{"formula": "VMoN2", "sg": "No. 187", "xc": "DFT-LDA", "mean density of states in a window of roughly ±0.2 eV centred on E_F [states/eV per atom]": 0.616}
{"formula": "HfW2MoN4", "sg": "P3m1", "xc": "DFT (PBE)", "mean density of states in a window of roughly ±0.2 eV centred on E_F [states/eV per atom]": 0.353}
{"formula": "Ti2CuAl", "sg": "No. 47", "xc": "DFT (PBE)", "mean density of states in a window of roughly ±0.2 eV centred on E_F [states/eV per atom]": 1.013}
{"formula": "Ni2Zn2SbAs", "sg": "P4mm", "case": "-1.5% uniaxial strain along [001]", "xc": "optB88-vdW", "mean density of states in a window of roughly ±0.2 eV centred on E_F [states/eV per atom]": 0.438}
{"formula": "Pd3Mg", "sg": "No. 139", "case": "with the lattice vectors of Pd3Tl", "xc": "DFT (PBE)", "mean density of states in a window of roughly ±0.2 eV centred on E_F [states/eV per atom]": 0.968}
{"formula": "SnGe3Te4", "sg": "Pm", "case": "-3% biaxial strain in the (001) plane", "xc": "vdW-DF", "remark": "doubtful", "mean density of states in a window of roughly ±0.2 eV centred on E_F [states/eV per atom]": 0.080}
{"formula": "Al3B2As3Sb2", "sg": "No. 160", "case": "external pressure of 4 GPa", "xc": "DFT (PBE)", "mean density of states in a window of roughly ±0.2 eV centred on E_F [states/eV per atom]": 0.077}
{"formula": "VWGe2Si2", "sg": "No. 123", "case": "(001)-plane biaxial strain: +1%", "xc": "DFT-LDA", "mean density of states in a window of roughly ±0.2 eV centred on E_F [states/eV per atom]": 0.358}
{"formula": "BaAl4", "sg": "I4/mmm", "case": "-1.5% biaxial strain in the (100) plane", "xc": "DFT (PBEsol)", "mean density of states in a window of roughly ±0.2 eV centred on E_F [states/eV per atom]": 0.272}
{"formula": "Hg2ZnN2", "sg": "No. 139", "case": "with the lattice vectors of Cd2ZnN2", "xc": "DFT (PBEsol)", "mean density of states in a window of roughly ±0.2 eV centred on E_F [states/eV per atom]": 0.237}
{"formula": "TaAl2", "sg": "No. 180", "xc": "AM05", "mean density of states in a window of roughly ±0.2 eV centred on E_F [states/eV per atom]": 0.683}
{"formula": "TiNbCuAl5", "sg": "No. 123", "case": "(001)-plane biaxial strain: +2%", "xc": "WC", "mean density of states in a window of roughly ±0.2 eV centred on E_F [states/eV per atom]": 0.822}